Simulation summary

gaseous AlH2(OH2)⁺, singlet, cation of: aquadihydridoaluminium
functional: ωB97X-D3(BJ)
zero-point energy E_ZP: 1.065 eV
harmonic wavenumber of the lowest-frequency vibration: 394 cm-1
maximum harmonic vibrational wavenumber: 3814 cm-1

reaction Ru(dmbd)* + O* → Ru(CH3C(CH2)C(CH2)CH2)* + OH* on Ru(10-15), dmbd: 2,3-dimethylbutadiene
functional: rev-vdW-DF2
remark: this method puts whole depositions too far uphill
ΔE of reaction with adsorbates at infinite separation: -0.20 eV